Computed values

Task: estimate the PBEsol on rescaled r2SCAN geometries result for a free-standing 0.59 nm diameter [001] nanowire of W2N (space group I41/amd) (18 atoms per repeat, as W12N6) (remark: not checked against measurements).
Answer: formation energy per atom relative to the parent bulk crystal at 0 K 1.488 eV atom⁻¹ and excess energy normalized by the nominal surface area at 0 K 2.95 J/m2

Task: estimate the r²SCAN result for a freestanding (110) thin film (t = 1.13 nm) of NZr (space group #225) (7-layer slab) (remark: not checked against measurements; magnetic here, unlike the bulk, perhaps spuriously).
Answer: formation energy per atom relative to the parent bulk crystal at 0 K 0.362 eV atom⁻¹ and excess energy normalized by the nominal surface area at 0 K 2.74 J/m2